Calculated properties

Compound, Symmetry, System, Functional, Remark, Substitution energy [eV]
Pt2Ni12Ge7, "P-6, #174", "Ga replacing Ge (Ga_Ge) (site 1 of 3), sublattice concentration 1/14", DFT-PBEsol, -, 0.12
Ti5Se4, "I4/m, #87", "Ni replacing Ti (Ni_Ti) (12-fold site), sublattice concentration 1/15", MACE-MPA-0 (machine-learned potential), -, 0.91
full-Heusler FeCo2Ga, -, "W replacing Ga (W_Ga), sublattice concentration 1/8", DFT-r2SCAN, -, 0.94
Ba3Mg2Cu2Sb4, "P-3m1, #164", "Bi replacing Sb (Bi_Sb) (4-fold site), sublattice concentration 1/16", DFT-r2SCAN, -, 0.48
Ti2CoPd, "P4/mmm, #123", "Hf replacing Ti (Hf_Ti), sublattice concentration 1/16", SevenNet-l3i5 (machine-learned potential), -, -0.16
TaCoSi, "Pnma, #62", "Ge replacing Si (Ge_Si), sublattice concentration 1/8", DFT (LDA), doubtful: it includes the strain energy of another functional's geometry, 0.88
Sr7Ca3, P-1, "Ba substituting for Sr (site 2 of 4), 1 in 21", GAM, doubtful: it includes the strain energy of another functional's geometry, 0.09
Si8C7Ge, "F-43m, #216", "N replacing C (N_C) (site 2 of 2), sublattice concentration 1/28", r2SCAN+D3(BJ), doubtful, -0.33
In4Se3S, "P63mc, #186", "Cl replacing S (Cl_S), sublattice concentration 1/6", HSE06+D3(BJ), doubtful: it includes the strain energy of another functional's geometry, 1.13
HfNb2Cr2N5, "R3m, #160", "Fe replacing Cr (Fe_Cr) (site 1 of 2), sublattice concentration 1/8", DFT-r2SCAN, "doubtful: the cells may differ in a second way, such as a distortion that only some of them made, so their differences needn't come from the stated change", 0.77
rhombohedral barium bismuthate, -, "Zn replacing Bi (Zn_Bi) (site 2 of 2), sublattice concentration 1/6", r2SCAN+rVV10, -, -0.17
CsTlIn2I4, "P2/m, #10", "Rb replacing Cs (Rb_Cs), sublattice concentration 1/4", PET-MAD-S 1.6 (machine-learned potential), -, -0.01
Cu2ZnGeS2Te2, "Fmm2, #42", "Si replacing Ge (Si_Ge), sublattice concentration 1/4", DFT-HSE06, -, -0.43
Co2AlGe, "Fm-3m, #225", "Ga replacing Al (Ga_Al), sublattice concentration 1/8", BLYP, doubtful: it includes the strain energy of another functional's geometry, 1.10
Cu2HgGeSe2Te2, "C2, #5", "Tl replacing Hg (Tl_Hg), sublattice concentration 1/4", SOGGA, doubtful: it includes the strain energy of another functional's geometry, 0.41
Y2CuTe, "P21/m, #11", "Cd replacing Cu (Cd_Cu), sublattice concentration 1/8", DFT-r2SCAN, -, -0.19